At the r2SCAN+rVV10//rev-vdW-DF2 level, the reaction Ru(Me-amd)2* + O* → Ru(CH3NC(CH3)NCH2)(Me-amd)* + OH* on Ru(0001) (Me-amd: N,N'-dimethylacetamidinate) (remark: the same calculation in rev-vdW-DF2 missed its lab check) shows an E_a relative to separately adsorbed reactants of 1.55 eV.